ferroelectric LiNbO3 (R3c), F on O's site; r²SCAN; distance between F and its nearest neighbor Li in the 0 charge state: 1.97 angstrom; Δr(F) from the lattice site, q = 0: 0.13 angstrom